| crystal | system | functional | remark | energy of the passivation reaction with H2 and F2 molecules as atom reservoirs, Fermi level at the mid-gap of Si, exothermic < 0 [eV] | passivation reaction energy (negative if exothermic) from HF (Fermi level at mid-gap of Si) [eV] |
|---|---|---|---|---|---|
| an O vacancy with added H and F near the interface of Si4O5N2 on Si(001) | 0.3 Å into the amorphous Si4O5N2 from interface 1 | HISS | one site in one model; its depth differs with its charge; not checked against measurements | -5.08 | -2.04 |